DFT results

[PBE] tetragonal Li2CaGa2 (I4/mmm): volume = 21.0 Å³ per atom
[r2SCAN] rhombohedral Rb4Ta3SbO12 (R3m): density = 7.59 g/cm3, energy above the lowest-energy combination of other phases = 39 meV atom⁻¹, atomization energy per atom = 5.71 eV/atom
[r2SCAN] hexagonal BaSrPt2C6 (P6mm): volume = 15.7 Å³ per atom
[HSE06] CsBeI3 (R3m): theoretical E_gap = 4.18 eV
[r2SCAN+rVV10] hexagonal Ra2CaCl6 (P-62m): density = 4.71 g/cm3, energy above the lowest-energy combination of other phases = 24 meV atom⁻¹, atomization energy per atom = 4.38 eV/atom
[r2SCAN+rVV10] KNb6S8 (P-3): formation energy = -1.38 eV/atom
[PBEsol, from the optical spectrum] PdCu4Al2 (R-3m), wavelength: 800, thickness: 10: intraband plasma frequency = 8.20 eV
[r2SCAN+rVV10] orthorhombic TiTaO4 (Cmmm): spectral width of the transparent region above the lowest plasmon frequency = 2.71 eV, width of the photon-energy interval showing hyperbolic behaviour = 0.14 eV, C* = 16, L* value = 36, a* (+ red, − green) = 15, b* component in CIE L*a*b* color space = -3
[r2SCAN] CaCo2Ge2 (I4/mmm): volume = 15.9 Å³ per atom
[r2SCAN] orthorhombic GaI (Cmcm): high-frequency dielectric constant = 9.38
[r2SCAN] Tc2RuP4 (C2/m): theoretical E_gap = 0.00 eV
[r2SCAN, for the best-conducting or the mean polarisation] tetragonal NaCu2Se2 (P42/m), wavelength: 633, thickness: 10: lowest plasmon energy (best-conducting or mean polarization) = 15.46 eV
[r2SCAN] K2AcNb3O9 (P4/mmm): theoretical E_gap = 0.00 eV
[r2SCAN+rVV10, from the Fermi surface] Zr2SiPS2 (P-4m2): mean plasma energy ħω_p = 4.19 eV
[r2SCAN] MgHgIn (Pnma): total magnetic moment per atom = 0.00 Bohr magnetons per atom
[r2SCAN] Li2SeO4·H2O (P1): density = 2.62 g/cm3, atomization energy per atom = 3.85 eV/atom; vs experiment: Li2SeO4(H2O) (P21): density = 2.56 g/cm³ (298 K)
[r2SCAN+rVV10] trigonal Sr2H3I (P-3m1): pressure coefficient of the mean refractive index = 14.97 10⁻³ per GPa, max. stress optical coefficient (SOC) = 14.84 per TPa, largest longitudinal-mode acousto-optic figure of merit = 10.8 10⁻¹⁵ s³/kg, max. Brillouin FOM (n⁷p²/ρv) = 293.2 10⁻⁹ m² s/kg
[PBE+D3] trigonal YSbI6 (P312): total magnetic moment per atom = 0.00 Bohr magnetons per atom
[r2SCAN+rVV10] orthorhombic Ba2BiSbAs (Imm2): total magnetic moment per atom = 0.00 Bohr magnetons per atom
[r2SCAN+rVV10] orthorhombic CaBrCl (Pnma): volume = 27.4 Å³ per atom
[r2SCAN] rhombohedral KHf2SbO6 (R3m): theoretical E_gap = 4.25 eV
[r2SCAN, of the electrons alone, at long wavelengths] cubic NaAlO2 (Fd-3m): refractive index = 1.553, birefringence magnitude = 0.000; vs experiment: NaAlO2 (Pna21): refractive index = 1.566 (at 589 nm)
[AMSET in r2SCAN with spin-orbit coupling] rhombohedral LuSI (R-3m), temperature: 300, carriers: holes, doping: 19: AMSET-predicted Seebeck coefficient α at nh = 10¹⁹ cm⁻³ and T = 300 K = 261 μV/K
[r2SCAN+rVV10] orthorhombic NiSeI (Pmmn): largest atomic magnetic moment = 0.48 μ_B, μ0M = 0.00 T, Fermi-level spin polarization magnitude = 0.0 %, energetic preference for ferromagnetism over the lowest-lying alternative ordering = -8 meV per magnetic atom
[r2SCAN] tetragonal Pd4Pt5In2Sn (P4/mmm): width of the photon-energy interval showing hyperbolic behaviour = 0.00 eV, C* = 3, L* value = 85, a* (+ red, − green) = 0.00, b* component in CIE L*a*b* color space = 3, minimum plasma energy over polarizations = 3.51 eV
[r2SCAN+D4] trigonal LiCd2BrCl4 (P3m1) (remark: without LO-TO splitting): highest optical phonon frequency at Γ = 439 cm^-1
[r2SCAN] hexagonal Li4Pd2HF (P-6m2): bulk resistivity at room temperature = 5.3 μΩ·cm
[r2SCAN] trigonal Zr8Ti2Sb7 (P-31m): net transport spin polarization along the majority-spin direction = 0.0 %, lowest intraband plasma frequency over all polarization directions = 2.02 eV, highest Drude plasma frequency along any direction = 2.15 eV, ρλ figure of merit = 29.9 10⁻¹⁶ Ω m², ρ × λ (best axis) = 29.7 10⁻¹⁶ Ω m², resistivity × electron MFP, worst axis = 30.2 10⁻¹⁶ Ω m²
[HSE06] cubic CuBeP (F-43m): theoretical minimum direct band gap = 2.31 eV, density = 4.50 g/cm3
[r2SCAN] tetragonal Ni5PtSnTe2 (I4mm): volume = 16.1 Å³ per atom
[r2SCAN+rVV10] tetragonal CsPbClF2 (I4mm) (remark: without LO-TO splitting): highest optical phonon frequency at Γ = 298 cm^-1
[r2SCAN, from the optical spectrum] tetragonal ThCo2B2 (I4/mmm), wavelength: 633, thickness: 10: intraband plasma frequency = 4.32 eV